## F<sub>8</sub>In<sub>2</sub>Sn<sub>3</sub> (C2/c)
r2SCAN+rVV10 results
mean In Bader volume: 31.5 Å³
mean Sn Bader volume: 25.7 Å³
mean F Bader volume: 15.3 Å³

## Al<sub>2</sub>BaPd<sub>5</sub> (Immm)
DFT-r2SCAN results
mean Ba Bader volume: 24.4 Å³
mean Pd Bader volume: 21.8 Å³
mean Al Bader volume: 7.1 Å³

## Cl<sub>6</sub>PbRbY (P-31c)
r2SCAN+rVV10 results
mean Rb Bader volume: 29.0 Å³
mean Pb Bader volume: 24.5 Å³
mean Y Bader volume: 14.0 Å³
mean Cl Bader volume: 36.8 Å³

## CClN<sub>3</sub>Y<sub>2</sub> (Cmmm)
DFT-r2SCAN results
mean Y Bader volume: 13.9 Å³
mean C Bader volume: 6.1 Å³
mean N Bader volume: 15.9 Å³
mean Cl Bader volume: 28.1 Å³

## V3Mo(PO4)6 (P1)
r2SCAN+U results
mean Mo Bader volume: 10.4 Å³
mean V Bader volume: 6.3 Å³
mean P Bader volume: 2.8 Å³
mean O Bader volume: 15.6 Å³

## C<sub>6</sub>H<sub>6</sub>ClO<sub>2</sub>PSn (P-1)
r2SCAN+rVV10 results
mean Sn Bader volume: 25.4 Å³
mean H Bader volume: 7.2 Å³
mean C Bader volume: 11.4 Å³
mean P Bader volume: 4.4 Å³
mean O Bader volume: 16.2 Å³
mean Cl Bader volume: 31.2 Å³

## Co5RhPt6 (Immm)
DFT-r2SCAN results
mean Co Bader volume: 10.0 Å³
mean Rh Bader volume: 14.0 Å³
mean Pt Bader volume: 16.7 Å³

## Al<sub>2</sub>Au<sub>2</sub>CaSr (P-3m1)
DFT-r2SCAN results
mean Sr Bader volume: 20.3 Å³
mean Ca Bader volume: 13.1 Å³
mean Au Bader volume: 38.6 Å³
mean Al Bader volume: 16.1 Å³

## LiLuRb<sub>2</sub>Sb<sub>2</sub> (Ibam)
r2SCAN+rVV10 results
mean Rb Bader volume: 32.5 Å³
mean Li Bader volume: 4.5 Å³
mean Lu Bader volume: 18.9 Å³
mean Sb Bader volume: 61.9 Å³

## Hg<sub>2</sub>Se<sub>3</sub>Zn (Cc)
r2SCAN+rVV10 results
mean Hg Bader volume: 26.6 Å³
mean Zn Bader volume: 14.9 Å³
mean Se Bader volume: 30.4 Å³

## F<sub>9</sub>Li<sub>2</sub>PuRb<sub>3</sub> (P-3m1)
r2SCAN+U results
mean Rb Bader volume: 24.1 Å³
mean Li Bader volume: 3.3 Å³
mean Pu Bader volume: 15.9 Å³
mean F Bader volume: 16.1 Å³

## AgCl<sub>6</sub>Pt (C2/c)
r2SCAN+rVV10 results
mean Ag Bader volume: 16.7 Å³
mean Pt Bader volume: 14.2 Å³
mean Cl Bader volume: 26.8 Å³